Simulation summary

compound & symmetry & functional & remark & E$_{form}$ [eV atom⁻¹] \\
\hline
Au2HgSiSSe3 & Cm & r²SCAN+D3(BJ) & doubtful: it includes the strain energy of another functional's geometry & -0.20 \\